Computed values

the reaction Al(N(CH3)2)(EtCp)* → Al(N(CH3)2)* + (EtCp)* on Al/Ru-terminated RuAl(110) / harmonic transition-state theory on r²SCAN+rVV10//rev-vdW-DF2 (remark: the same calculation in rev-vdW-DF2 missed its lab check on barriers; the barrier may be far too high, as the top wasn't joined to the reactant; no saddle, as the path falls straight to the products; the slab's lower magnetic state isn't used) / log10 of the backward rate constant in site⁻¹ s⁻¹ at 300 °C and unit coverages: 8.0
GaF₃(011̄2) surface at its five-coordinated site, ligand transfer F* + HBr → Br* + HF, which hands Br to a top Ga atom (originally bonded to 5 F), in-plane supercell area: 2.01 nm2 / r²SCAN+rVV10 / product-state length of the new Br-Ga bond: 2.65 angstrom
amorphous indium gallium zinc oxide with an atomic ratio of In:Ga:Zn = 4:2:3, O atom (of a hydroxyl; neighbours Zn at 1.98 Å (which has 4 O), In at 2.17 Å (5 O), In at 2.58 Å (5 O); H at 0.982 Å; 0.98 Å from the defect) at interstitial H (charge +1; as a hydroxyl; nearest metals Zn at 2.5 Å, In at 2.6 Å, In at 2.9 Å, In at 3.1 Å and Ga at 3.2 Å), smeared by 1 eV, energy axis anchored to the peak position measured for ZnO / r²SCAN with half a core hole (remark: such values missed their lab check; a learned potential made the glass) / photon energy at which the O K-edge absorption cross section first reaches 0.25 Mb: 533.29 eV / center of gravity of the O K-edge absorption from 528 to 548 eV: 539.88 eV / O K-edge XAS peak position (only peak): 539.1 eV
non-polar orthorhombic (Pbcn) HfO2 with Mg on 6.25% of the cation sites and Nb on 12.5% of the cation sites, stress-free, one quasi-random Hf26Nb4Mg2O64 cell / HSE06 on r²SCAN+rVV10 geometries (remark: not checked against measurements) / calculated energy band gap (counting any defect levels): 4.78 eV
O-site F in amorphous Ga-Zn mixed oxide ([Ga]:[Zn] = 1:2), O site originally coordinated by four Zn atoms at 1.96, 1.97, 1.99 and 2.00 Å / HSE06 (relaxed in HSE06) (remark: a learned potential made the glass; not checked against measurements; one site in one model) / Fermi level, counted upwards from the conduction band minimum, at which the ion takes two electrons and parts into a neutral O vacancy and a distant ion (charge +1): 0.24 eV
Al (Fm-3m), randomly placed Sn atoms on Al sites, 5.8 per 100 lattice sites / DFT (PBEsol) / RMS atomic displacement from lattice sites: 0.09 angstrom / greatest principal strain in any simulation cell with respect to the perfect crystal of equal volume, uncertain by ≤2 points: 0.2 %
amorphous InGaZnO₄ with a surface OH density of 6.9 nm⁻², band of the O-H stretch of OH bonded to Ga (one mode per cell) at the reacting site after the step O-Si(SiCl3)Cl2* + H2O → O-Si(SiCl3)Cl(OH)* + HCl (earlier: Si2Cl6 binds at O-H and loses Cl as HCl; SiCl3 = trichlorosilyl), slab model with a cell area of 1.2 nm² / r²SCAN+rVV10 (remark: one small patch, and a learned potential made the glass; the product may have lower forms) / average length of the bonds undergoing the stretching vibration: 0.964 angstrom / longitudinal interatomic force constant (Cartesian IFC) of the bond: 49.5 eV/Å²
orthorhombic antipolar polymorph of Hf₀.₅Zr₀.₅O₂ with Pbca symmetry, lattice-matched to the polar phase's (101) plane under +1% biaxial strain, own minimum-energy orientation, cation disorder from a single Hf₁₆Zr₁₆O₆₄ SQS / r2SCAN meta-GGA (remark: not checked against measurements) / ΔE vs. polar Pca21 film: -8.3 meV per formula unit
pristine GaP(110) surface, etch step CH3Cl(g) → CH3 (on 1 P) + Cl (on 1 Ga) (CH3Cl breaking its C-Cl bond), in-plane supercell area: 1.25 nm2 / HSE06-D3(BJ)//r²SCAN+rVV10 (remark: not checked against measurements) / energy of adsorption before the reaction step (negative if bound): -0.63 eV / product energy with respect to the separated reactants: -1.90 eV
β-Ga2O3 (C2/m), Li on Ga's site next to Si on Ga's site, charge +1, at a 4-fold site of Ga, C1 symmetry, local vibrational mode: the highest of 3, mainly a stretch of O-Si / RPBE at r²SCAN's lattice (remark: its lab check passed, but had no case like this) / ω_harm: 960 cm⁻¹
clean MgO(100), ordered monolayer of the thiol C8H18S (R-SH → RS* + H*, R = octyl, H* on a surface anion), 3.25 molecules/nm², 2 per cell / rev-vdW-DF2 (remark: not checked against measurements; protons moved, so the layer isn't quite the equation's product) / grafting energy per molecule from the vapour onto the ungrafted surface (favourable when negative): -1.13 eV / grafting energy per unit area from the vapour onto the ungrafted surface (negative = favourable): -3.7 eV/nm²
N₃Nb₄ (I4/mmm), zirconium diffusion via vacancies, substitutional on the Nb site, paired with V_Nb / optB86b-vdW on r²SCAN geometries (remark: not checked against measurements) / impurity–vacancy binding energy (positive if attractive): 0.05 eV